{"formula": "LaSi₂", "sg": "I4₁/amd, tetragonal", "case": "Si vacancy neighboring N at an interstitial site, in a hole beside the vacant site", "xc": "PBEsol + defect scattering theory", "remark": "not checked against measurements", "Tr(Δρ0)/(3c) (c → 0) [μΩ cm per at.%]": 29.1}
{"formula": "CoSi₂", "sg": "Fm3̄m, cubic", "case": "Co vacancy neighboring Ti at an interstitial site, in a hole beside the vacant site", "xc": "RPBE + defect scattering theory", "remark": "not checked against measurements; probably only metastable against splitting into two defects", "residual resistivity increase per at.% of defects, dilute limit [μΩ cm per at.%]": 16.3}